| Formula | Space group | measured | Functional | Remark | Calculated energy band gap [eV] |
|---|---|---|---|---|---|
| NiPt2 | C2/m | - | r2SCAN meta-GGA | - | 0.0 |
| orthorhombic CsDyZnTe<sub>3</sub> | Cmcm | band gap = 2.12 eV (approximate value) | r2SCAN+rVV10 | 4f levels left out | 1.7 |
| monoclinic Lu<sub>2</sub>Ge<sub>2</sub>O<sub>7</sub> (lutetium digermanate) | C2/m | - | HSE06 hybrid DFT | - | 5.8 |
| AgTe2Se3 | Immm | - | r2SCAN+rVV10 | - | 0.0 |
| tetragonal KBa<sub>4</sub>As<sub>3</sub>O | I4/mcm | - | HSE06 hybrid DFT | - | 1.9 |
| triclinic Cs<sub>4</sub>B<sub>9</sub>Se<sub>9</sub> | P-1 | - | HSE06 hybrid DFT | - | 3.3 |
| two-layer pseudowollastonite (monocalcium silicate) | - | - | GW (G₀W₀@r2SCAN) | - | 7.9 |
| Ba2LaBiO6 | Fm-3m | Ba2LaBiO6 (phase not stated): optical gap = 1.77 eV (powder, diffuse reflectance) | r2SCAN meta-GGA | - | 2.9 |